Compound, Symmetry, Case, Functional, ΔE_sub [eV]
InAgMg2S4, I-42m, "Bi at the Mg position, 1 of 10 replaced", DFT-r2SCAN, 4.68
Al3Au7, P63mc, "Hg at the Al position, 1 of 12 replaced", DFT-PBEsol, 1.07
lutetium vanadate, C2/c, "Pd at the Lu position, 1 of 4 replaced", r2SCAN+D3(BJ)-ATM, 11.17
NbAlPb2O6, Fm-3m, "Bi at the Pb position, 1 of 8 replaced", DFT-HSE06, 1.74